Simulation summary

compound & symmetry & theory & result \\
\hline
CuMnO$_2$ & C2/m, #12 & Boltzmann equation in r²SCAN+U & κ$_C$/(κ$_P$ + κ$_C$) at T = 300 K (r2SCAN+U phonon BTE) 0.56 %; mean relative phonon linewidth at 300 K (BTE, r2SCAN+U) 2.01 % \\
Bi$_3$FeO$_7$ & P2$_1$, #4 & Boltzmann equation in r²SCAN+U & κ$_C$/(κ$_P$ + κ$_C$) at T = 300 K (r2SCAN+U phonon BTE) 20.68 %; mean relative phonon linewidth at 300 K (r2SCAN+U) 3.5 % \\
CuMg4O2(AsO4)2 & P-1 & Boltzmann equation in r²SCAN+U & κ$_C$/(κ$_P$ + κ$_C$) at T = 300 K (r2SCAN+U phonon BTE) 6.87 %; mean relative phonon linewidth at 300 K (r2SCAN+U) 1.9 % \\
MgMo$_2$O$_4$ & Fd$\bar{3}$m, #227 & Boltzmann equation in r²SCAN+U+rVV10 & κ$_C$/(κ$_P$ + κ$_C$) at T = 300 K (r2SCAN+U phonon BTE) 2.00 %; mean relative phonon linewidth at 300 K (BTE, r2SCAN+U) 0.50 % \\
Ag2CuMnO4 & P2/m & Boltzmann equation in r²SCAN+U & κ$_C$/(κ$_P$ + κ$_C$) at T = 300 K (r2SCAN+U phonon BTE) 2.00 %; mean relative phonon linewidth at 300 K (r2SCAN+U) 1.4 % \\
GdMnGe2O7 & Cmme & Boltzmann equation in r²SCAN+U & κ$_C$/(κ$_P$ + κ$_C$) at T = 300 K (r2SCAN+U phonon BTE) 4.97 %; mean relative phonon linewidth at 300 K (BTE, r2SCAN+U) 1.30 % \\
NiGeO3 & R-3 & Boltzmann equation in r²SCAN+U & κ$_C$/(κ$_P$ + κ$_C$) at T = 300 K (r2SCAN+U phonon BTE) 2.00 %; mean relative phonon linewidth at 300 K (BTE, r2SCAN+U) 1.20 % \\
Ag$_2$CrGaO$_4$ & P2/m, #10 & Boltzmann equation in r²SCAN+U & κ$_C$/(κ$_P$ + κ$_C$) at T = 300 K (r2SCAN+U phonon BTE) 1.00 %; mean relative phonon linewidth at 300 K (r2SCAN+U) 1.0 % \\
FeMn$_2$O$_6$W & P1, #1 & Boltzmann equation in r²SCAN+U & κ$_C$/(κ$_P$ + κ$_C$) at T = 300 K (r2SCAN+U phonon BTE) 14.35 %; mean relative phonon linewidth at 300 K (BTE, r2SCAN+U) 4.14 % \\
CoFe$_8$O$_{16}$Zn$_3$ & P$\bar{4}$m2, #115 & Boltzmann equation in r²SCAN+U & κ$_C$/(κ$_P$ + κ$_C$) at T = 300 K (r2SCAN+U phonon BTE) 3.00 %; mean relative phonon linewidth at 300 K (BTE, r2SCAN+U) 1.90 % \\
orthorhombic perovskite CaMnO$_3$ & - & Boltzmann equation in r²SCAN+U & κ$_C$/(κ$_P$ + κ$_C$) at T = 300 K (r2SCAN+U phonon BTE) 7.58 %; mean relative phonon linewidth at 300 K (BTE, r2SCAN+U) 1.63 % \\
zircon-type GdO$_4$V & - & Boltzmann equation in r²SCAN+U & κ$_C$/(κ$_P$ + κ$_C$) at T = 300 K (r2SCAN+U phonon BTE) 4.37 %; mean relative phonon linewidth at 300 K (r2SCAN+U) 2.0 % \\
La2MgZrO6 & P21/c & Boltzmann equation in r²SCAN+U & κ$_C$/(κ$_P$ + κ$_C$) at T = 300 K (r2SCAN+U phonon BTE) 12.36 %; r2SCAN+U Boltzmann-transport phonon thermal conductivity anisotropy factor (highest/lowest direction) at T = 300 K 1.28; minimum over directions of the lattice thermal conductivity κ$_l$ at 300 K from Boltzmann transport using r2SCAN with a Hubbard U correction 3.18 W/mK; mean relative phonon linewidth at 300 K (BTE, r2SCAN+U) 2.95 %; average lattice thermal conductivity at 300 K from the Boltzmann transport equation with r2SCAN+U 3.64 W/mK; average κ$_{lat}$ (r2SCAN+U, 300 K, grain size 20 nm) 1.63 W/mK \\
CuCrSbO6 & P42nm & Boltzmann equation in r²SCAN+U & κ$_C$/(κ$_P$ + κ$_C$) at T = 300 K (r2SCAN+U phonon BTE) 2.92 %; mean relative phonon linewidth at 300 K (r2SCAN+U) 1.3 % \\
HfVO4 & C2/m & Boltzmann equation in r²SCAN+U & κ$_C$/(κ$_P$ + κ$_C$) at T = 300 K (r2SCAN+U phonon BTE) 4.35 %; mean relative phonon linewidth at 300 K (r2SCAN+U) 2.3 % \\
inverse spinel Ga$_2$NiO$_4$ & Imma, #74 & Boltzmann equation in r²SCAN+U & κ$_C$/(κ$_P$ + κ$_C$) at T = 300 K (r2SCAN+U phonon BTE) 1.24 %; mean relative phonon linewidth at 300 K (BTE, r2SCAN+U) 1.05 % \\
Ag$_{11}$O$_{26}$V$_6$ & P$\bar{1}$, #2 & Boltzmann equation in r²SCAN+U & κ$_C$/(κ$_P$ + κ$_C$) at T = 300 K (r2SCAN+U phonon BTE) 34.23 %; mean relative phonon linewidth at 300 K (BTE, r2SCAN+U) 4.02 % \\
CoSn(PO4)2 & P21/m & Boltzmann equation in r²SCAN+U & κ$_C$/(κ$_P$ + κ$_C$) at T = 300 K (r2SCAN+U phonon BTE) 4.32 %; mean relative phonon linewidth at 300 K (BTE, r2SCAN+U) 1.60 % \\
Ga$_4$O$_9$V$_2$ & P$\bar{3}$c1, #165 & Boltzmann equation in r²SCAN+U & κ$_C$/(κ$_P$ + κ$_C$) at T = 300 K (r2SCAN+U phonon BTE) 16.85 %; mean relative phonon linewidth at 300 K (BTE, r2SCAN+U) 2.94 % \\
Ga$_2$O$_4$V & Imma, #74 & Boltzmann equation in r²SCAN+U & κ$_C$/(κ$_P$ + κ$_C$) at T = 300 K (r2SCAN+U phonon BTE) 1.60 %; mean relative phonon linewidth at 300 K (BTE, r2SCAN+U) 1.10 % \\
alpha-CoO$_6$V$_2$ & - & Boltzmann equation in r²SCAN+U & κ$_C$/(κ$_P$ + κ$_C$) at T = 300 K (r2SCAN+U phonon BTE) 9.94 %; mean relative phonon linewidth at 300 K (BTE, r2SCAN+U) 3.53 % \\
hexagonal Li2O2 & P63/mmc & Boltzmann equation in r²SCAN+U+rVV10 & κ$_C$/(κ$_P$ + κ$_C$) at T = 300 K (r2SCAN+U phonon BTE) 6.82 %; minimum over directions of the lattice thermal conductivity κ$_l$ at 300 K from Boltzmann transport using r2SCAN with a Hubbard U correction 6.24 W/mK; r2SCAN+U Boltzmann-transport phonon thermal conductivity anisotropy factor (highest/lowest direction) at T = 300 K 1.35; mean relative phonon linewidth at 300 K (BTE, r2SCAN+U) 3.60 %; r2SCAN+U+rVV10 mean lattice thermal conductivity κ$_l$ at 300 K 7.68 W/mK \\
Mg$_4$O$_5$V & I4/m, #87 & Boltzmann equation in r²SCAN+U & κ$_C$/(κ$_P$ + κ$_C$) at T = 300 K (r2SCAN+U phonon BTE) 1.61 %; mean relative phonon linewidth at 300 K (BTE, r2SCAN+U) 0.67 % \\
V2SiO5 & Fddd & Boltzmann equation in r²SCAN+U & κ$_C$/(κ$_P$ + κ$_C$) at T = 300 K (r2SCAN+U phonon BTE) 6.89 %; mean relative phonon linewidth at 300 K (r2SCAN+U) 1.4 % \\